A-La<sub>2</sub>O<sub>3</sub>, yttrium-vacancy pair (YLa–VO), charge -1, spin 1/2, on the O site with 6 La at a mean 2.73 Å, about C1 symmetry, nucleus: La with 7 O at 2.36 to 2.84 Å, with the most spin / PBEsol on HSE06 geometries (remark: this charge is never the stable one; the defect's images may have set the spin's place; the isotropic part lacks core polarization) / ¹³⁹La Fermi contact hyperfine coupling 0.17 MHz / anisotropic HF constant b of ¹³⁹La (defined by A∥ = a + 2b) 4.82 MHz